Computed values

ZnN<sub>6</sub> [#14], +1% (100) biaxial strain / r2SCAN+D3(BJ) / maximum first-shell bond length around zinc 2.034 Å